LDA gives Au2WS4 (I-42m) a lowest optical-branch frequency at the BZ center (negative for an imaginary mode) of 43.50 cm-1.
r2SCAN gives Ta4V (I4/m) a N(E) within ~0.2 eV of E_F of 1.382 states/eV per atom.
r²SCAN+rVV10 predicts that HfTi4Se5Te5 (P3m1) has a unit-cell parameter a of 3.702 Å, a c-axis length of 32.22 Å, a calculated density of 6.090 g/cm³ and a nearest-neighbor distance averaged over all atoms of 2.661 Å.
LDA gives TaAg (P4/mmm) a N(E) within ~0.2 eV of E_F of 0.875 states/eV per atom and a mean Fermi velocity ⟨v_F⟩ of 5.707 10⁵ m/s.